Formula	Space group	Case	Method	Remark	Result
Ca6W2N6O	R-3	-	AM05	-	mean electron effective mass 1.51 m_e
Rh5Fe	P4/mmm, No. 123	-	PET-OMat-S (machine-learned potential)	not the ground state	lowest optical phonon at the zone centre (negative if imaginary) 93.93 cm⁻¹
Ti12FeCo3	C2/m	-2% biaxial strain in the (001) plane	r²SCAN	-	volume 14.5 Å³/atom
Co2PtTiSi2	P-4m2, No. 115	-	DFT-LDA	-	density of states within about 0.2 eV of the Fermi level 1.077 states/eV per atom